First-principles data

PBE predicts that a neutral W vacancy in NbW2 (space group I4/mmm) (27-atom cell) has a DOS near EF (about ±0.4 eV) of 0.586 states/eV per atom.

r2SCAN+SOC predicts that ordered Sn0.125Si0.375Ge0.5 (space group Cm) has a DOS near EF (about ±0.4 eV) of 0.057 states/eV per atom.

PBEsol gives WTiSiGe (space group Pmm2) a DOS near EF (about ±0.4 eV) of 0.458 states/eV per atom.

r2SCAN gives Al substituting for Si (site 5 of 7) in Co3Pt5GeSi7 (space group Pm) (7.14% Al) a DOS near EF (about ±0.4 eV) of 0.217 states/eV per atom.

rSCAN gives the Hg_In defect in InAlBAs3 (space group P3m1) (1 out of 4) a DOS near EF (about ±0.4 eV) of 0.103 states/eV per atom.

LDA gives the Ga_In^0 defect in InGaBAs3 (space group P3m1) (periodic cell with 24 atoms) a DOS near EF (about ±0.4 eV) of 0.067 states/eV per atom.

SCAN gives MnFe2Pt (space group Pmm2) a DOS near EF (about ±0.4 eV) of 0.677 states/eV per atom, a spin polarization near the Fermi level of -50.82 % and a maximum local spin moment of 3.726 Bohr magnetons.

PW91 gives the As_Se defect in a sheet of SnSeTe (x_As = 14.3%) a DOS near EF (about ±0.4 eV) of 0.380 states/eV per atom.